Computed values

## IrAlO$_{4}$ (Pmmn, orthorhombic)
MACE-MPA-0 (machine-learned potential) results
E$_{f}$: -1.80 eV atom⁻¹